Calculated properties

Task: estimate the GGA-PBEsol result for Pb2BiTaO6 in C2/m, monoclinic.
Answer: avg. NN distance at the Pb site (5 neighbors) 2.551 Å